Relaxed structures from a DFT study of Ni on Ti's site in TiO2 (I41/amd)

They can include metastable forms and reference structures, such as a clean host or a free molecule. Learned potentials proposed many of the starting structures, and made any amorphous part.

A periodic cell (NiO108Ti53, charge -2, net moment 2 μB), relaxed in HSE06:
162
Lattice="-3.7775 7.5551 9.5809 -7.5551 3.7775 -9.5809 -13.2214 -1.8888 4.7904" pbc="T T T"
O -15.131 2.834 -6.403
O -11.37 2.833 -6.38
O -7.555 2.834 -6.29
Ti -13.209 2.832 -5.992
Ti -9.401 2.83 -6.022
Ti -5.716 2.833 -6.024
O -13.239 4.725 -5.566
O -9.46 4.725 -5.57
O -16.984 2.843 -4.013
O -13.223 2.834 -4.002
O -9.453 2.835 -3.996
O -5.653 2.834 -3.994
O -9.436 6.609 -4.015
Ti -17.001 4.722 -3.595
Ti -13.221 4.714 -3.592
Ti -9.449 4.699 -3.603
O -15.111 4.733 -3.173
O -11.335 4.729 -3.184
O -7.552 4.721 -3.179
O -16.965 0.943 -1.59
O -13.205 0.937 -1.61
O -9.436 0.936 -1.617
O -5.663 0.943 -1.615
O -1.892 0.961 -1.615
O -20.777 4.713 -1.615
O -16.996 4.719 -1.615
O -13.224 4.708 -1.62
O -9.439 4.706 -1.622
O -5.665 4.722 -1.617
O -13.226 8.483 -1.618
O -9.441 8.481 -1.619
Ti -15.131 0.943 -1.199
Ti -11.338 0.949 -1.198
Ti -7.559 0.941 -1.207
Ti -3.776 0.94 -1.198
Ti -18.894 4.721 -1.201
Ti -15.111 4.723 -1.198
Ti -11.331 4.742 -1.196
Ti -7.557 4.724 -1.206
Ti -11.333 8.549 -1.162
O -11.333 10.388 -0.896
O -18.871 2.837 -0.777
O -15.096 2.836 -0.775
O -11.325 2.817 -0.785
O -7.549 2.83 -0.782
O -3.775 2.839 -0.781
O -18.885 6.611 -0.78
O -15.107 6.608 -0.78
O -11.331 6.576 -0.806
O -7.557 6.605 -0.781
O -11.333 8.425 0.748
O -15.117 0.947 0.789
O -11.331 0.939 0.779
O -7.561 0.944 0.777
O -3.797 0.954 0.777
O -18.894 4.725 0.777
O -15.121 4.723 0.778
O -11.332 4.701 0.766
O -7.551 4.718 0.774
O -15.132 8.492 0.776
Ti -18.883 2.817 1.189
Ti -15.102 2.833 1.197
Ti -11.333 2.847 1.184
Ti -7.555 2.829 1.193
Ti -3.775 2.831 1.198
Ti -22.679 6.599 1.2
Ti -18.895 6.603 1.198
Ti -15.11 6.613 1.2
Ti -11.333 6.647 1.179
Ti -7.553 6.609 1.198
Ti -15.076 10.389 1.217
Ni -11.334 10.39 1.198
O -16.999 2.841 1.617
O -13.223 2.835 1.607
O -9.441 2.831 1.613
O -5.67 2.838 1.617
O -20.777 6.614 1.617
O -17.006 6.608 1.62
O -13.232 6.596 1.617
O -9.433 6.594 1.619
O -13.299 10.388 1.646
O -11.334 -0.928 3.173
O -7.558 2.837 3.172
O -3.784 2.83 3.176
O -15.113 2.851 3.171
O -11.329 2.853 3.169
O -18.893 6.607 3.175
O -15.118 6.618 3.175
O -11.331 6.625 3.174
O -7.549 6.612 3.176
Ti -13.219 -0.988 3.626
Ti -9.445 -0.947 3.593
Ti -17 2.838 3.59
Ti -13.22 2.821 3.597
Ti -9.451 2.837 3.591
Ti -5.671 2.835 3.595
Ti -1.885 2.832 3.593
Ti -20.784 6.618 3.596
Ti -17.003 6.618 3.595
Ti -13.218 6.612 3.592
Ti -9.451 6.618 3.59
Ti -5.668 6.613 3.601
O -13.221 0.982 3.985
O -9.452 0.952 4.011
O -17.003 4.725 4.014
O -13.222 4.742 4.007
O -9.44 4.727 4.011
O -5.667 4.721 4.012
O -20.791 8.498 4.012
O -17.019 8.495 4.017
O -13.238 8.501 4.012
O -9.425 8.497 4.014
O -13.221 -0.867 5.54
O -17.003 2.837 5.568
O -9.441 2.84 5.566
O -5.674 2.833 5.569
O -13.221 2.86 5.557
O -20.76 6.6 5.566
O -16.996 6.608 5.573
O -13.216 6.618 5.569
O -9.447 6.611 5.569
O -5.666 6.608 5.574
Ti -13.222 0.91 5.968
Ti -16.995 4.721 5.992
Ti -13.219 4.715 5.978
Ti -9.436 4.73 5.988
Ti -5.65 4.717 5.996
Ti -20.812 8.5 6.006
Ti -17.012 8.499 6.001
Ti -13.228 8.505 5.982
Ti -9.432 8.513 5.986
O -15.12 0.964 6.409
O -11.325 0.966 6.41
O -18.884 4.718 6.412
O -15.11 4.728 6.408
O -11.331 4.729 6.409
O -7.558 4.728 6.408
O -3.779 4.708 6.389
O -22.591 8.499 6.437
O -18.866 8.499 6.419
O -15.105 8.497 6.407
O -11.328 8.505 6.405
O -7.554 8.492 6.41
O -16.996 4.716 7.967
O -13.22 4.717 7.967
O -9.444 4.72 7.965
Ti -15.107 4.726 8.392
Ti -11.336 4.726 8.383
Ti -7.554 4.728 8.386
O -15.109 2.83 8.801
O -18.872 6.606 8.808
O -15.102 6.603 8.802
O -11.328 6.609 8.8
O -7.546 6.611 8.801
O -15.115 4.717 10.361
O -11.339 4.72 10.358
Ti -18.865 6.616 10.788
Ti -15.115 6.617 10.784
Ti -11.326 6.609 10.789
O -17.001 6.619 11.181
O -13.229 6.606 11.198
O -9.471 6.61 11.209

A periodic cell (NiO108Ti53, charge -1, net moment 1 μB), relaxed in HSE06:
162
Lattice="-3.7775 7.5551 9.5809 -7.5551 3.7775 -9.5809 -13.2214 -1.8888 4.7904" pbc="T T T"
O -7.555 2.833 -6.531
O -15.119 2.839 -6.401
O -11.344 2.838 -6.404
Ti -9.448 2.836 -6.062
Ti -5.664 2.833 -6.063
Ti -13.227 2.836 -5.997
O -13.228 4.725 -5.567
O -9.439 4.721 -5.584
O -16.978 2.845 -4.013
O -13.224 2.834 -4.011
O -9.42 2.834 -4.034
O -5.69 2.833 -4.033
O -9.46 6.608 -4.013
Ti -16.993 4.726 -3.591
Ti -13.212 4.717 -3.592
Ti -9.444 4.701 -3.61
O -15.104 4.733 -3.171
O -11.329 4.708 -3.181
O -7.556 4.726 -3.181
O -16.987 0.939 -1.609
O -13.208 0.936 -1.614
O -9.438 0.94 -1.624
O -1.888 0.94 -1.602
O -5.668 0.951 -1.625
O -20.777 4.728 -1.609
O -16.992 4.714 -1.613
O -13.214 4.712 -1.616
O -9.441 4.709 -1.624
O -5.668 4.716 -1.627
O -13.217 8.501 -1.6
O -9.448 8.501 -1.601
Ti -15.106 0.937 -1.205
Ti -11.327 0.939 -1.197
Ti -7.557 0.942 -1.205
Ti -3.781 0.951 -1.201
Ti -18.884 4.72 -1.201
Ti -15.104 4.716 -1.198
Ti -11.325 4.718 -1.19
Ti -7.557 4.72 -1.205
Ti -11.332 8.497 -1.124
O -18.889 2.829 -0.796
O -15.099 2.826 -0.779
O -11.324 2.821 -0.781
O -7.554 2.829 -0.781
O -3.775 2.84 -0.782
O -18.882 6.611 -0.779
O -15.102 6.603 -0.783
O -11.327 6.6 -0.785
O -7.558 6.603 -0.783
O -11.333 10.389 -0.657
O -15.096 0.941 0.786
O -11.342 0.938 0.782
O -7.56 0.944 0.776
O -3.803 0.957 0.772
O -18.889 4.716 0.772
O -15.121 4.716 0.776
O -11.331 4.705 0.769
O -7.55 4.717 0.773
O -11.332 8.443 0.802
O -15.135 8.489 0.772
Ti -18.889 2.813 1.18
Ti -15.105 2.824 1.197
Ti -11.336 2.838 1.197
Ti -7.555 2.829 1.196
Ti -3.779 2.834 1.197
Ti -22.682 6.606 1.209
Ti -18.896 6.601 1.196
Ti -15.114 6.606 1.196
Ti -11.332 6.633 1.211
Ti -7.549 6.605 1.197
Ti -15.087 10.389 1.182
Ni -11.333 10.389 1.196
O -17.002 2.821 1.609
O -13.223 2.837 1.615
O -9.443 2.831 1.619
O -5.671 2.841 1.621
O -20.784 6.6 1.62
O -17.007 6.603 1.615
O -13.233 6.591 1.617
O -9.431 6.591 1.622
O -13.28 10.389 1.591
O -11.34 -0.945 3.193
O -15.113 2.839 3.171
O -11.334 2.842 3.176
O -7.556 2.837 3.177
O -3.784 2.83 3.177
O -18.891 6.608 3.172
O -15.119 6.618 3.173
O -11.332 6.609 3.178
O -7.547 6.614 3.178
Ti -9.451 -0.938 3.596
Ti -17.005 2.837 3.586
Ti -13.225 2.839 3.602
Ti -9.448 2.841 3.594
Ti -5.67 2.84 3.6
Ti -1.895 2.837 3.596
Ti -20.783 6.608 3.595
Ti -17.006 6.615 3.592
Ti -13.228 6.618 3.59
Ti -9.441 6.618 3.59
Ti -5.664 6.613 3.6
Ti -13.224 -0.94 3.665
O -13.226 0.955 4.009
O -9.451 0.953 4.012
O -17.003 4.723 4.009
O -13.227 4.73 4.006
O -9.441 4.726 4.013
O -5.66 4.724 4.022
O -20.774 8.499 4.008
O -17.008 8.501 4.01
O -13.22 8.507 3.992
O -9.446 8.503 3.996
O -13.222 -0.888 5.595
O -17.006 2.838 5.564
O -9.437 2.842 5.57
O -5.654 2.836 5.576
O -13.22 2.853 5.563
O -20.755 6.598 5.563
O -16.996 6.61 5.567
O -13.225 6.621 5.558
O -9.433 6.618 5.565
O -5.671 6.611 5.576
Ti -13.222 0.921 6.003
Ti -16.994 4.722 5.989
Ti -13.219 4.719 5.983
Ti -9.435 4.73 5.989
Ti -5.646 4.724 6.005
Ti -20.797 8.499 5.975
Ti -17.003 8.503 5.989
Ti -13.221 8.511 5.972
Ti -9.439 8.517 5.977
O -15.122 0.968 6.413
O -11.322 0.968 6.413
O -18.883 4.717 6.412
O -15.11 4.727 6.409
O -11.33 4.736 6.406
O -7.549 4.724 6.413
O -3.778 4.746 6.427
O -22.606 8.499 6.384
O -18.869 8.498 6.417
O -15.103 8.509 6.404
O -11.33 8.497 6.401
O -7.552 8.515 6.408
O -16.995 4.721 7.967
O -13.219 4.717 7.964
O -9.444 4.717 7.964
Ti -15.107 4.724 8.391
Ti -11.333 4.723 8.383
Ti -7.553 4.719 8.386
O -15.116 2.834 8.81
O -18.874 6.608 8.81
O -15.105 6.605 8.809
O -11.328 6.609 8.803
O -7.562 6.612 8.794
O -15.107 4.719 10.365
O -11.347 4.719 10.36
Ti -18.867 6.611 10.795
Ti -15.122 6.61 10.795
Ti -11.329 6.608 10.784
O -16.999 6.587 11.22
O -13.231 6.614 11.208
O -9.465 6.609 11.204

A periodic cell (NiO108Ti53), relaxed in HSE06:
162
Lattice="-3.7775 7.5551 9.5809 -7.5551 3.7775 -9.5809 -13.2214 -1.8888 4.7904" pbc="T T T"
O -11.292 2.836 -6.453
O -7.555 2.832 -6.529
O -15.092 2.837 -6.412
Ti -13.217 2.839 -6.014
Ti -9.438 2.838 -6.041
Ti -5.671 2.833 -6.046
O -13.202 4.721 -5.573
O -9.436 4.723 -5.576
O -16.993 2.839 -4.02
O -13.214 2.835 -4.024
O -9.421 2.832 -4.044
O -5.7 2.833 -4.045
O -9.465 6.611 -4.007
Ti -16.989 4.721 -3.59
Ti -13.206 4.717 -3.594
Ti -9.447 4.713 -3.602
O -15.099 4.718 -3.172
O -11.327 4.711 -3.166
O -7.56 4.725 -3.175
O -17.033 0.94 -1.661
O -13.23 0.946 -1.625
O -9.449 0.949 -1.62
O -1.889 0.937 -1.609
O -5.67 0.952 -1.626
O -20.776 4.725 -1.601
O -16.989 4.718 -1.614
O -13.21 4.728 -1.611
O -9.448 4.727 -1.613
O -5.668 4.713 -1.625
O -13.217 8.503 -1.603
O -9.444 8.507 -1.603
Ti -15.109 0.939 -1.224
Ti -11.329 0.941 -1.198
Ti -7.556 0.945 -1.203
Ti -3.781 0.958 -1.205
Ti -18.874 4.717 -1.196
Ti -15.1 4.712 -1.198
Ti -11.327 4.721 -1.171
Ti -7.558 4.719 -1.201
Ti -11.332 8.504 -1.14
O -18.891 2.829 -0.793
O -15.116 2.822 -0.785
O -11.334 2.842 -0.77
O -7.56 2.832 -0.779
O -3.78 2.837 -0.781
O -18.882 6.61 -0.778
O -15.106 6.601 -0.781
O -7.551 6.605 -0.782
O -11.328 6.645 -0.734
O -11.332 10.389 -0.657
O -15.099 0.939 0.771
O -11.343 0.945 0.78
O -7.555 0.946 0.776
O -3.783 0.951 0.768
O -18.884 4.715 0.777
O -15.106 4.711 0.777
O -11.335 4.728 0.793
O -7.555 4.72 0.777
O -15.112 8.491 0.769
O -11.333 8.534 0.846
Ti -18.89 2.82 1.186
Ti -15.105 2.818 1.199
Ti -11.34 2.837 1.21
Ti -7.555 2.831 1.199
Ti -3.778 2.833 1.198
Ti -22.674 6.613 1.209
Ti -18.888 6.606 1.195
Ti -15.109 6.601 1.194
Ti -11.333 6.637 1.239
Ti -7.551 6.607 1.198
Ti -15.076 10.387 1.153
Ni -11.332 10.388 1.198
O -13.184 10.39 1.548
O -17 2.819 1.612
O -13.223 2.826 1.629
O -9.447 2.835 1.624
O -5.668 2.837 1.619
O -20.781 6.6 1.616
O -16.999 6.607 1.612
O -13.227 6.605 1.625
O -9.437 6.607 1.627
O -11.331 -0.949 3.188
O -15.109 2.814 3.178
O -11.339 2.817 3.187
O -7.553 2.833 3.178
O -3.781 2.835 3.176
O -18.886 6.611 3.17
O -15.113 6.602 3.175
O -11.334 6.601 3.188
O -7.55 6.607 3.177
Ti -13.226 -0.95 3.645
Ti -9.447 -0.931 3.585
Ti -17.005 2.836 3.588
Ti -13.227 2.829 3.619
Ti -9.445 2.838 3.596
Ti -5.669 2.84 3.597
Ti -1.902 2.837 3.6
Ti -20.78 6.6 3.589
Ti -17.003 6.612 3.59
Ti -13.235 6.615 3.601
Ti -9.433 6.615 3.597
Ti -5.664 6.614 3.597
O -9.435 0.947 4.01
O -16.998 4.72 4.008
O -13.225 4.704 4.017
O -9.444 4.72 4.015
O -5.657 4.724 4.02
O -20.767 8.501 3.997
O -16.982 8.506 3.999
O -13.216 8.498 3.998
O -9.451 8.5 3.998
O -13.224 0.904 4.058
O -13.223 -0.981 5.638
O -17.003 2.835 5.567
O -13.222 2.821 5.584
O -9.44 2.833 5.574
O -5.652 2.834 5.573
O -20.773 6.604 5.559
O -17.001 6.614 5.561
O -13.231 6.61 5.564
O -9.433 6.615 5.57
O -5.669 6.616 5.57
Ti -20.802 8.5 5.946
Ti -13.22 0.91 6.033
Ti -16.997 4.722 5.986
Ti -13.22 4.71 5.993
Ti -9.438 4.722 5.991
Ti -5.653 4.725 5.999
Ti -17.002 8.507 5.976
Ti -13.223 8.505 5.975
Ti -9.446 8.508 5.977
O -22.7 8.5 6.339
O -15.117 0.95 6.418
O -11.324 0.947 6.416
O -18.886 4.722 6.408
O -15.111 4.722 6.41
O -11.332 4.726 6.406
O -7.548 4.718 6.409
O -3.777 4.755 6.44
O -18.894 8.502 6.393
O -15.111 8.51 6.406
O -11.337 8.494 6.403
O -7.555 8.521 6.402
O -16.998 4.727 7.965
O -13.222 4.719 7.967
O -9.443 4.717 7.963
Ti -15.111 4.723 8.388
Ti -11.331 4.72 8.383
Ti -7.55 4.709 8.381
O -15.118 2.837 8.811
O -18.893 6.615 8.798
O -15.114 6.616 8.806
O -11.329 6.611 8.8
O -7.558 6.611 8.787
O -15.104 4.727 10.363
O -11.337 4.721 10.36
Ti -18.879 6.614 10.788
Ti -15.115 6.613 10.792
Ti -11.32 6.61 10.774
O -16.997 6.588 11.23
O -13.22 6.621 11.202
O -9.432 6.612 11.182

A periodic cell (NiO108Ti53, charge +1, net moment 1 μB), relaxed in HSE06:
162
Lattice="-3.7775 7.5551 9.5809 -7.5551 3.7775 -9.5809 -13.2214 -1.8888 4.7904" pbc="T T T"
O -15.194 2.831 -6.519
O -11.338 2.836 -6.409
O -7.551 2.84 -6.406
Ti -13.188 2.831 -5.975
Ti -9.422 2.831 -5.963
Ti -5.664 2.837 -5.979
O -13.243 4.71 -5.58
O -9.441 4.733 -5.558
O -17.019 2.832 -4.053
O -13.213 2.83 -4.034
O -9.449 2.834 -4.01
O -5.663 2.838 -4.013
O -9.449 6.62 -3.996
Ti -13.22 4.727 -3.588
Ti -9.452 4.73 -3.578
Ti -16.999 4.768 -3.588
O -15.111 4.712 -3.177
O -11.334 4.714 -3.163
O -7.557 4.725 -3.165
O -1.834 0.948 -1.66
O -16.999 0.943 -1.626
O -9.449 0.905 -1.603
O -13.231 0.963 -1.622
O -5.639 0.963 -1.622
O -20.776 4.73 -1.612
O -16.999 4.73 -1.623
O -13.22 4.701 -1.615
O -9.45 4.699 -1.605
O -5.664 4.714 -1.612
O -13.217 8.491 -1.618
O -9.445 8.48 -1.605
Ti -11.346 0.945 -1.158
Ti -7.568 0.947 -1.219
Ti -15.112 0.961 -1.197
Ti -3.768 0.955 -1.221
Ti -18.892 4.723 -1.197
Ti -15.112 4.723 -1.196
Ti -11.336 4.717 -1.176
Ti -7.553 4.714 -1.199
Ti -11.345 8.501 -1.191
O -18.883 2.838 -0.777
O -15.121 2.84 -0.78
O -7.545 2.822 -0.774
O -3.75 2.831 -0.783
O -18.884 6.618 -0.775
O -15.102 6.61 -0.781
O -11.334 6.591 -0.773
O -7.556 6.597 -0.771
O -11.3 10.391 -0.793
O -11.333 2.793 -0.736
O -11.319 0.901 0.833
O -7.609 0.925 0.781
O -3.753 0.944 0.765
O -15.114 0.951 0.765
O -18.889 4.727 0.781
O -15.115 4.726 0.78
O -11.337 4.708 0.794
O -7.553 4.709 0.787
O -15.095 8.505 0.771
O -11.339 8.5 0.772
Ti -18.885 2.839 1.203
Ti -15.112 2.837 1.2
Ti -11.338 2.818 1.239
Ti -7.553 2.822 1.203
Ti -3.761 2.825 1.197
Ti -22.67 6.624 1.236
Ti -18.889 6.609 1.198
Ti -15.107 6.614 1.197
Ti -11.333 6.605 1.201
Ti -7.552 6.582 1.205
Ti -15.021 10.393 1.17
Ti -11.294 10.398 1.179
O -17 2.839 1.62
O -13.226 2.831 1.624
O -9.44 2.839 1.629
O -5.661 2.803 1.613
O -20.773 6.603 1.628
O -17.003 6.634 1.611
O -13.222 6.609 1.619
O -9.446 6.608 1.619
O -13.203 10.4 1.618
O -11.275 -0.944 3.022
O -15.11 2.831 3.176
O -11.333 2.845 3.187
O -7.549 2.836 3.176
O -3.768 2.839 3.176
O -18.885 6.594 3.177
O -15.113 6.617 3.172
O -11.334 6.612 3.177
O -7.556 6.602 3.174
Ti -13.201 -0.939 3.536
Ti -16.999 2.835 3.595
Ti -13.232 2.833 3.601
Ti -9.434 2.847 3.589
Ti -5.66 2.829 3.587
Ti -1.883 2.833 3.612
Ti -20.769 6.595 3.589
Ti -16.999 6.609 3.59
Ti -13.222 6.609 3.592
Ti -9.446 6.615 3.591
Ti -5.665 6.598 3.588
Ti -9.446 -0.942 3.667
O -13.192 0.941 4.002
O -9.446 0.955 4.002
O -16.99 4.721 4.015
O -13.23 4.726 4.019
O -9.441 4.727 4.02
O -5.668 4.71 4.008
O -20.778 8.484 4.002
O -17.022 8.506 3.999
O -13.225 8.504 4.017
O -9.439 8.501 4.014
O -13.186 -0.945 5.539
O -16.993 2.829 5.572
O -13.242 2.832 5.572
O -9.438 2.837 5.578
O -5.658 2.822 5.567
O -20.772 6.602 5.578
O -17.002 6.616 5.567
O -13.219 6.614 5.571
O -9.45 6.616 5.579
O -5.666 6.603 5.558
Ti -13.22 0.934 5.98
Ti -16.995 4.714 5.992
Ti -13.237 4.722 5.992
Ti -9.438 4.742 5.997
Ti -5.662 4.72 5.984
Ti -20.764 8.448 5.986
Ti -16.997 8.486 5.992
Ti -13.235 8.488 5.996
Ti -9.434 8.505 5.991
O -15.102 0.933 6.415
O -11.333 0.95 6.408
O -18.887 4.716 6.403
O -15.113 4.747 6.432
O -11.341 4.711 6.41
O -7.551 4.724 6.402
O -3.78 4.725 6.41
O -22.662 8.494 6.403
O -18.891 8.512 6.395
O -15.113 8.482 6.429
O -11.334 8.513 6.413
O -7.536 8.5 6.39
O -17.004 4.699 7.967
O -9.436 4.712 7.963
O -13.229 4.76 7.978
Ti -15.124 4.72 8.424
Ti -11.351 4.718 8.364
Ti -7.559 4.716 8.377
O -15.104 2.866 8.843
O -18.88 6.61 8.786
O -11.238 6.612 8.76
O -7.52 6.617 8.791
O -15.219 6.611 8.895
O -11.389 4.739 10.361
O -15.096 4.763 10.414
Ti -18.872 6.608 10.734
Ni -15.163 6.61 10.739
Ti -11.161 6.608 10.714
O -13.327 6.611 10.854
O -16.962 6.612 11.144
O -9.409 6.613 11.165

A periodic cell (NiO108Ti53, charge +2, net moment 2 μB), relaxed in HSE06:
162
Lattice="-3.7775 7.5551 9.5809 -7.5551 3.7775 -9.5809 -13.2214 -1.8888 4.7904" pbc="T T T"
O -11.251 2.84 -6.513
O -7.613 2.753 -6.53
O -15.089 2.836 -6.407
Ti -13.244 2.84 -5.964
Ti -5.681 2.82 -6.03
Ti -9.455 2.819 -5.902
O -13.182 4.721 -5.575
O -9.411 4.729 -5.571
O -16.995 2.834 -4.021
O -13.223 2.834 -4.034
O -9.447 2.828 -4.039
O -5.706 2.829 -4.041
O -9.466 6.617 -3.999
O -20.737 2.735 -3.708
Ti -16.984 4.725 -3.587
Ti -13.208 4.739 -3.59
Ti -9.444 4.776 -3.577
O -15.104 4.72 -3.174
O -11.33 4.714 -3.164
O -7.564 4.723 -3.172
O -17.047 0.944 -1.657
O -13.239 0.949 -1.626
O -9.457 0.95 -1.623
O -1.896 0.912 -1.614
O -5.679 0.964 -1.629
O -16.999 4.721 -1.618
O -13.216 4.737 -1.612
O -9.451 4.744 -1.611
O -5.668 4.705 -1.622
O -20.772 4.813 -1.576
O -13.209 8.548 -1.602
O -9.44 8.512 -1.607
Ti -15.118 0.948 -1.215
Ti -3.776 0.946 -1.208
Ti -11.345 0.956 -1.198
Ti -7.549 0.956 -1.196
Ti -18.878 4.702 -1.176
Ti -15.108 4.72 -1.198
Ti -11.336 4.73 -1.18
Ti -7.553 4.719 -1.192
Ti -11.32 8.514 -1.155
O -18.936 2.821 -0.793
O -15.125 2.828 -0.783
O -7.57 2.834 -0.779
O -3.791 2.82 -0.772
O -11.338 2.851 -0.769
O -18.87 6.611 -0.776
O -15.11 6.61 -0.778
O -7.548 6.606 -0.78
O -11.333 6.658 -0.738
O -11.252 10.446 -0.655
O -15.102 0.942 0.769
O -7.563 0.947 0.773
O -3.712 0.916 0.774
O -11.339 0.956 0.779
O -18.874 4.709 0.778
O -15.108 4.715 0.779
O -11.333 4.736 0.795
O -7.546 4.717 0.781
O -15.056 8.509 0.78
O -11.337 8.545 0.82
Ti -15.28 10.372 1.127
Ti -18.9 2.814 1.193
Ti -15.128 2.82 1.195
Ti -11.318 2.833 1.211
Ti -7.55 2.832 1.203
Ti -3.772 2.827 1.198
Ti -22.668 6.642 1.209
Ti -18.888 6.61 1.191
Ti -15.114 6.596 1.192
Ti -11.315 6.602 1.238
Ti -7.548 6.604 1.198
Ni -11.289 10.344 1.198
O -13.123 10.349 1.313
O -17.001 2.815 1.614
O -13.222 2.835 1.638
O -9.445 2.842 1.626
O -5.652 2.807 1.61
O -20.778 6.601 1.614
O -16.994 6.627 1.606
O -13.222 6.607 1.626
O -9.437 6.609 1.622
O -11.314 -0.922 3.179
O -15.109 2.794 3.18
O -11.337 2.799 3.188
O -7.542 2.835 3.174
O -3.764 2.847 3.167
O -18.881 6.608 3.168
O -15.114 6.584 3.171
O -11.332 6.6 3.184
O -7.55 6.604 3.175
Ti -13.208 -0.933 3.507
Ti -9.439 -0.93 3.619
Ti -17.007 2.825 3.594
Ti -9.438 2.838 3.602
Ti -5.658 2.841 3.592
Ti -1.89 2.832 3.604
Ti -13.228 2.856 3.569
Ti -20.774 6.596 3.586
Ti -17.004 6.604 3.584
Ti -13.236 6.605 3.566
Ti -9.429 6.608 3.599
Ti -5.664 6.609 3.587
O -9.417 0.948 4.015
O -17.001 4.709 4.011
O -13.224 4.701 4.011
O -9.441 4.715 4.017
O -5.65 4.724 4.017
O -20.766 8.498 4.001
O -16.965 8.504 3.998
O -13.244 8.48 4.006
O -9.456 8.496 4.002
O -13.228 0.863 4.118
O -16.973 2.819 5.576
O -9.46 2.828 5.58
O -5.648 2.835 5.571
O -13.22 2.861 5.601
O -20.774 6.604 5.564
O -17.007 6.611 5.56
O -13.234 6.61 5.576
O -9.434 6.612 5.572
O -5.667 6.619 5.567
Ti -20.768 8.482 5.948
Ti -16.998 4.716 5.983
Ti -9.443 4.723 5.995
Ti -5.647 4.734 5.992
Ti -13.219 4.78 6.021
Ti -16.999 8.485 5.975
Ti -13.233 8.473 6.004
Ti -9.476 8.502 5.977
Ti -13.205 1.114 6.058
O -15.082 0.878 6.411
O -11.342 0.89 6.406
O -18.883 4.713 6.404
O -15.113 4.73 6.412
O -11.333 4.736 6.406
O -7.542 4.708 6.408
O -3.773 4.762 6.436
O -22.711 8.504 6.365
O -18.902 8.5 6.39
O -15.122 8.506 6.406
O -11.348 8.493 6.397
O -7.561 8.522 6.394
O -17 4.737 7.965
O -13.223 4.727 7.965
O -9.444 4.704 7.962
Ti -15.122 4.716 8.381
Ti -11.316 4.705 8.383
Ti -7.535 4.712 8.362
O -15.13 2.846 8.815
O -18.91 6.617 8.797
O -15.116 6.624 8.809
O -11.338 6.613 8.801
O -7.646 6.606 8.761
O -15.104 4.738 10.37
O -11.347 4.722 10.36
Ti -11.39 6.608 10.746
Ti -18.942 6.61 10.762
Ti -15.084 6.623 10.763
O -16.994 6.613 11.225
O -13.221 6.623 11.191
O -9.471 6.609 11.165
